DFT results

Crystal & Symmetry & Theory & ΔH_mix relative to KMgAsO4 (I-4) and KZnAsO4 (I-4) [meV per atom] \\
\hline
K3Mg2ZnAs3O12 & C2 & PBEsol & -0.065 \\
K3MgZn2As3O12 & C2 & PBEsol & -0.042 \\